Calculated properties

4H-silicon carbide, C_{Si}–Ga_{Si} pair, 4H polytype, charge 0, Cs symmetry; r2SCAN; smallest bond length r(C–C) in the defect center: 1.615 angstrom; net spin magnetic moment: 1 μ_B